DFT results

B2GP-PLYP-D3(BJ)//ωB97X-D3(BJ) gives the gas-phase dissociative electron attachment e⁻ + SeBr → Se + Br⁻ (remark: not checked against measurements) a 0 K thermochemical threshold energy of -0.99 eV. HISS gives H interstitial in 3:2:1 (In:Ga:Zn) amorphous In-Ga-Zn oxide (Δμ = 0 relative to ½H₂, E_F = CBM, sample 6 with 174 atoms) (remark: a learned potential made the glass; not checked against measurements) a minimum formation energy among the sites for charge +1 of -1.02 eV, a formation energy E_f at the most favorable site for charge -1, with the -1 state restricted to the hydride of 0.53 eV and a minimum formation energy across sites in the -1 charge state (O–H configuration with two electrons trapped nearby) of 0.00 eV. ωB97M-V/SMD//B3LYP-D4 with no outer waters predicts that [NiF₄(H₂O)₂]²⁻ in aqueous solution (distorted octahedral, triplet) (remark: a species may have a lower form) has an E_HOMO of -9.800 eV, an E(LUMO) (may correspond to a diffuse state) of 0.978 eV, a continuum solvation free energy ΔG_solv of -923.2 kJ/mol and a dipole moment in the center-of-mass frame of 6.72 D. rev-vdW-DF2 predicts that MoO₂(NH)Br₂* → MoO₂(NH)Br* + Br* on the Mo/N-terminated β-Mo₂N(001) surface has a Mo-Br separation at the saddle point for the dissociating bond of 3.24 Å, a ν_imag of the transition state (magnitude, slab frozen) of 38 cm⁻¹, a q_Bader(ads) at the TS of -1.84 e and a zero-point energy contribution to the forward activation barrier of -0.01 eV. DFT (r2SCAN) predicts that an O atom (neighbours Ga at 1.91 Å (which has 3 O), Zn at 2.09 Å (3 O), In at 2.17 Å (5 O), In at 2.44 Å (6 O); 2.62 Å from the defect) at an O vacancy holding one H (charge 0; as H on metal; the missing O was bonded to 2 Ga and 1 Zn; nearest metals Zn at 1.7 Å, Ga at 1.7 Å, Ga at 2.7 Å, Ga at 3.6 Å and In at 3.8 Å) in InGaZnO₄ in a low-density amorphous state at 4.75 g/cm³ (remark: not checked against measurements; a learned potential made the glass; it may ionize in a larger cell; this form is never the stable one in HSE06) has a ¹⁷O isotropic hyperfine coupling constant of -87.0 MHz, a ¹⁷O HFC tensor principal value of least magnitude of -75.0 MHz, a ¹⁷O HFC tensor principal value of intermediate magnitude of -76.0 MHz and a ¹⁷O HFC tensor principal value of greatest magnitude of -110 MHz. DFT (r2SCAN) gives In₂O₃ (Ia-3) at a substitutional Ge doping level of 1.9×10²¹/cm³ (6.25% of In positions) (periodic supercell, dopant charge state q = 0, site next to 6 O, undoped r2SCAN cell parameters, site point group -3, SOC not included) (remark: not checked against measurements; another form is close in energy, and other methods may prefer it) an E_F relative to the CB edge of 1.714 eV. transition-state theory on rev-vdW-DF2//r2SCAN+rVV10 predicts that the etch step (*O)2SiF2 + CH2F2(g) → (*O)SiF3 + *OCH2F (CH2F2 breaking the Si-O back bond; once the site has reacted with 1 HF) on single-silanol-terminated (101) surface of α-cristobalite SiO₂ with a hydroxyl density of 4.9 nm⁻² (computational cell spanning 1.63 nm² in the surface plane) (remark: r2SCAN+rVV10 missed its lab check on barriers) has a log10 reaction rate (s⁻¹ per free site, from gas, 1 Torr, 25 °C) of -31.4, a log10 reaction rate (s⁻¹ per free site, from gas, 1 Torr, 250 °C) of -17.4, a log10 reaction rate (s⁻¹ per free site, from gas, 1 Torr, 600 °C) of -9.6, a log10 of the elementary-step rate constant in s⁻¹ from the adsorbed state at T = 25 °C of -24.9, a log10 of the elementary-step rate constant in s⁻¹ from the adsorbed state at T = 250 °C of -9.4 and a log10 of the elementary-step rate constant in s⁻¹ from the adsorbed state at T = 600 °C of -1.0. DFT (r2SCAN) gives polar orthorhombic (space group No. 29) HfO₂ co-substituted with Y (6.25% of cation sites) and Gd (6.25% of cation sites) plus compensating O-site vacancies (3.12% of O sites) (mechanically free, single Hf₂₈Y₂Gd₂O₆₂ SQS, monodomain, long axis as 1, polarization as 3, sign of P taken from the fluorite reference) (remark: not checked against measurements) an elastic stiffness coefficient c44 (Voigt notation) of 79 GPa, an elastic stiffness coefficient c55 (Voigt notation) of 65 GPa and an elastic stiffness coefficient c66 (Voigt notation) of 104 GPa. r2SCAN+rVV10 gives w-Al₀.₇₅Sc₀.₂₅N:(Mg,O) with Mg substituting 4.17% of cations and O substituting 4.17% of anions (0 GPa, Al₃₄Sc₁₂Mg₂N₄₆O₂ quasirandom supercell, single configuration) a mean basal-plane Born effective charge of Al (⊥ c) of 2.60 e, a mean Born dynamical charge of Al along [0001] or [001] (c axis) of 2.71 e, a mean basal-plane Born effective charge of Sc (⊥ c) of 3.02 e, a mean Born dynamical charge of Sc along [0001] or [001] (c axis) of 3.25 e, a mean basal-plane Born effective charge of Mg (⊥ c) of 1.93 e and a mean Born dynamical charge of Mg along [0001] or [001] (c axis) of 2.10 e. rev-vdW-DF2 predicts that the reaction Al(N(CH3)2)2* → Al(N(CH3)2)* + N(CH3)2* on Al-terminated θ-CuAl2(001) (remark: this method puts whole depositions too far uphill) has a Δ_rE for separately adsorbed species of 0.31 eV. r2SCAN on r2SCAN+rVV10 geometries predicts that one Ne atom in non-crystalline Si2N2O (at the bottleneck of one simulation cell, within a ring of 5 Si, 4 N and 1 O, centered 1.61 Å from the nearest atom of the unperturbed glass, shortest contact Ne···O 2.12 Å) (remark: not checked against measurements; a learned potential made the glass) has a gas permeation barrier, taken as the maximum insertion energy along the easiest path through the glass with respect to the free gas of 2.92 eV and a diffusion barrier (highest point on the lowest-barrier path through the glass, relative to the lowest-energy site) of 2.88 eV. LAK on r2SCAN geometries gives an In atom (bonded to 5 O; 2.96 Å from the defect) at interstitial H (charge -1; as H on metal; nearest metals Zn at 1.7 Å, In at 2.0 Å, In at 2.8 Å, In at 3.0 Å and Zn at 3.1 Å) in a-InGaZnO (In:Ga:Zn = 5:1:6) (remark: such values missed their lab check, which had only other elements; a learned potential made the glass; usually not the lowest form at this charge) a quadrupole coupling constant C_Q of ¹¹⁵In of -161 MHz. r2SCAN+rVV10//rev-vdW-DF2 gives the decomposition of the TaCl adsorbate to Ta and Cl adatoms on silicon-terminated TaSi₂(101̄2) (remark: this method puts whole depositions too far uphill) a Δ_rE for separately adsorbed species of 1.31 eV. rev-vdW-DF2//r2SCAN+rVV10 gives Ti(NMe2)4 adsorbed on Si(100)-(2×1), with one F on each dimer atom (undissociated, 0.85 molecules/nm²) (remark: not checked against measurements; partly dissociated, with a bond stretched by over 18%; at best metastable, as a reacted form is lower in r2SCAN+rVV10) an adsorption energy, defined as E(adsorbate/surface) − E(surface) − E(free adsorbate) of -1.12 eV. ωB97M-V/SMD//B3LYP-D4 with no outer waters predicts that [GaF₆]³⁻ dissolved in water (octahedral structure, 2S + 1 = 1) has a Wiberg index for the gallium–fluorine bond of 0.43. rev-vdW-DF2 gives C₂H₅* + O* -> C₂H₄* + OH* on W (110) (remark: this method missed its lab check) an E_TS − E_IS, with the reactants adsorbed separately as the initial state of 1.29 eV.